Computed values

Q: What does r²SCAN give for a Zn atom (bonded to 4 O; 2.43 Å from the defect) at interstitial H (charge -1; as a hydroxyl; nearest metals Zn at 2.4 Å, In at 2.5 Å, In at 2.5 Å, In at 2.6 Å and Ga at 2.9 Å) in a-InGaZnO4 (low density, 5.53 g/cc) (remark: such values missed their lab check; a learned potential made the glass; it may ionize in a larger cell; metals trap two of the electrons, and in HSE06 such forms are almost never as stable as charge +1)?
A: The ⁶⁷Zn quadrupole coupling constant (C_Q) is -25.1 MHz and the ηQ is 0.17.